CaFeTeO6 (P312) was studied in r2SCAN+U, where its nearest-neighbour Te–O distance equals 1.93 Å, its nearest-neighbour Fe–O distance equals 1.95 Å and its nearest-neighbour Ca–O distance equals 2.39 Å.
Cd2P3I (C2/c) was studied in r2SCAN, where its smallest phosphorus–phosphorus separation d_min equals 2.19 Å, its nearest-neighbour Cd–P distance equals 2.61 Å and its nearest-neighbour Cd–I distance equals 3.03 Å.
Within r2SCAN+rVV10, CsLi2Cl3 (Pbcn) is found to have a nearest-neighbour Li–Cl distance of 2.30 Å and a nearest-neighbour Cs–Cl distance of 3.51 Å.
Within r2SCAN, BaLaBS4 (P21/m) is found to have a nearest-neighbour B–S distance of 1.93 Å, a nearest-neighbour La–S distance of 2.85 Å and a nearest-neighbour Ba–S distance of 3.19 Å.